W2C in P-31m, trigonal, bound N–vacancy pair, with the vacancy on the W site,, N coordination: 5 W + 2 C
functional: r2SCAN
closest N-W contact: 2.09 Å
closest N-C contact: 2.53 Å
N–vacancy distance (vacancy on the nearest ideal W site): 2.08 Å